{"formula": "MgCd3O4", "sg": "P-43m", "case": "(110) surface, ending in O over 2 Cd, from the bulk band edges", "xc": "DFT (r2SCAN)", "electron affinity [eV]": 5.18}
{"formula": "hexagonal Ta7BiO19", "sg": "P-6c2", "case": "self-trapped electron", "xc": "DFT (r2SCAN)", "remark": "the carrier may be free", "trapping energy [eV]": 0.20, "level below conduction band [eV]": 0.56, "distortion energy [eV]": 0.36}
{"formula": "monoclinic AuCuSe4", "sg": "P21/m", "case": "N_Se, Wyck. 2e, frac. coords [0.57, 0.25, 0.63]", "xc": "r2SCAN with HSE06 band edges", "unpaired electrons (charge 0)": 1, "unpaired electrons (charge -1)": 0.00}
{"formula": "(111) tetragonal MgCa3Te4 surface", "sg": "P4/mmm", "case": "CaTe termination above MgTe, from the bulk band edges", "xc": "hybrid DFT (HSE06)", "ionization energy [eV]": 4.81}
{"formula": "Pd3PtTe8", "sg": "C2/m", "xc": "r2SCAN+rVV10", "layer electron affinity [eV]": 4.52, "layer thickness between outermost nuclei [Å]": 2.81, "layer strain when freed [%]": -2.2, "layer spacing in the crystal [Å]": 5.19, "shortest contact between layers [Å]": 3.35}
{"formula": "T2-MgAl2C2", "sg": "P-3m1", "case": "C on Al's site", "xc": "hybrid DFT (HSE06)", "transition level above valence band (+1/0) [eV]": 1.68, "transition level below conduction band (+1/0) [eV]": 0.82}
{"formula": "(110) orthorhombic PNF2 surface", "sg": "Cmc21", "case": "F termination above F and P, from the bulk band edges", "xc": "hybrid DFT (HSE06)", "electron affinity [eV]": 1.03}
{"formula": "(001) monoclinic H6O2ZrF6 surface", "sg": "C2/c", "case": "H termination above F (out of HF), a half layer of O, H (out of HF) and H, from the bulk band edges", "xc": "r2SCAN+rVV10", "electron affinity [eV]": 2.57}
{"formula": "tetragonal BeAg2GeS4", "sg": "I-4", "case": "v_Ge", "xc": "r2SCAN with HSE06 band edges", "remark": "further charges may be stable", "unpaired electrons (charge +2)": 0.00, "unpaired electrons (charge 0)": 0.00, "unpaired electrons (charge -1)": 1, "unpaired electrons (charge -2)": 0.00, "unpaired electrons (charge -4)": 0.00}
{"formula": "sodium bromide (NaBr)", "case": "Na vacancy migration, rock-salt, 1- charge state", "xc": "RPA+ on r2SCAN's orbitals", "migration barrier (one hop, over the shortest distance, 4.21 Å) [eV]": 0.61}
{"formula": "(110) monoclinic V3GaO8 surface", "sg": "Cm", "case": "O termination above O, V and O and, on the other side, O termination above O and Ga", "xc": "r2SCAN+U", "mean surface energy [J/m²]": 0.65, "mean tensile surface stress averaged over directions [N/m]": 1.3}
{"formula": "(001) scheelite-type potassium perrhenate surface", "case": "2 O termination above KRe", "xc": "DFT (r2SCAN)", "outer atoms move out from slab middle (O) [Å]": -0.06}
{"formula": "wurtz-kesterite SnCdAg2S4", "case": "Sb_Sn", "xc": "r2SCAN+rVV10 with HSE06 band edges", "remark": "further charges may be stable", "zero phonon line (hole capture at charge -1) [eV]": 1.00, "relaxation energy (hole capture at charge -1) [eV]": 0.49, "mean phonon energy (hole capture at charge -1) [meV]": 9, "lower bound on the Huang Rhys factor (hole capture at charge -1)": 52.1, "classical barrier to nonradiative capture (hole capture at charge -1) [eV]": 0.13, "emission peak if radiative (hole capture at charge -1) [eV]": 0.51}
{"formula": "BaGe4O9", "sg": "P321", "case": "interstitial O", "xc": "DD-RSH-CAM", "transition level above valence band (+2/+1) [eV]": 3.19, "transition level below conduction band (+2/+1) [eV]": 4.09, "transition level above valence band (+1/0) [eV]": 3.24, "transition level below conduction band (+1/0) [eV]": 4.04, "transition level above valence band (0/-2) [eV]": 4.82, "transition level below conduction band (0/-2) [eV]": 2.46}
{"formula": "tetragonal thorium oxyselenide (ThOSe)", "sg": "P4/nmm", "case": "O_i", "xc": "r2SCAN with HSE06 band edges", "remark": "further charges may be stable", "transition level above valence band (0/-2) [eV]": 1.58, "transition level below conduction band (0/-2) [eV]": 0.03}
{"formula": "(10-1) X2-yttrium orthosilicate surface", "sg": "C2/c", "case": "O termination above O and Y", "xc": "DFT (r2SCAN)", "theoretical gap at face [eV]": 4.83}
{"formula": "Cs2LiScCl6", "sg": "R-3m", "case": "interstitial Li", "xc": "r2SCAN+rVV10 with HSE06 band edges", "remark": "further charges may be stable", "unpaired electrons (charge +1)": 0.00, "unpaired electrons (charge 0)": 1}
{"formula": "monoclinic ScCoSm2O6", "sg": "P21/c", "case": "v_Sm, in the growth regime where the defect forms most readily", "xc": "r2SCAN with HSE06 band edges", "formation energy with Fermi level at valence band top (charge +1) [eV]": 6.42, "formation energy with Fermi level at valence band top (charge -3) [eV]": 8.52}
{"formula": "hexagonal SnSeS", "sg": "P63mc", "xc": "r2SCAN+rVV10", "exfoliation energy [meV/Å²]": 16.9, "exfoliation energy [meV/atom]": 68, "layer step in vacuum level [eV]": 0.30}
{"formula": "(010) monoclinic CoY3Si3 surface", "sg": "C2/m", "case": "CoY3Si3 termination above CoY3Si3", "xc": "DFT (r2SCAN)", "outer atoms move out from slab middle (Si) [Å]": -0.03, "outer atoms move out from slab middle (Co) [Å]": -0.24}
{"formula": "tetragonal AlInSb2", "sg": "P-4m2", "case": "v_Al, in the growth regime where the defect forms most readily", "xc": "r2SCAN+rVV10 with HSE06 band edges", "remark": "further charges may be stable", "formation energy with Fermi level at valence band top (charge +3) [eV]": 2.34, "formation energy with Fermi level at valence band top (charge +2) [eV]": 2.52, "formation energy with Fermi level at valence band top (charge +1) [eV]": 1.92, "formation energy with Fermi level at valence band top (charge 0) [eV]": 2.44, "formation energy with Fermi level at valence band top (charge -1) [eV]": 2.81, "formation energy with Fermi level at valence band top (charge -2) [eV]": 3.22}
{"formula": "karrooite (magnesium dititanate)", "sg": "Cmcm", "case": "Ti_Mg", "xc": "r2SCAN with HSE06 band edges", "remark": "further charges may be stable", "unpaired electrons (charge +2)": 0.00, "unpaired electrons (charge +1)": 1}
{"formula": "PdGeS3", "sg": "C2/m", "case": "S vacancy, site 4i at 0.42 0 0.71", "xc": "r2SCAN+rVV10 with HSE06 band edges", "unpaired electrons (charge 0)": 0.00, "unpaired electrons (charge -1)": 1, "unpaired electrons (charge -2)": 0.00}
{"formula": "(010) monoclinic SnAu3P7 surface", "sg": "P21/m", "case": "a half layer of AuSnP termination above Au, from the bulk band edges", "xc": "hybrid DFT (HSE06)", "electron affinity [eV]": 4.22}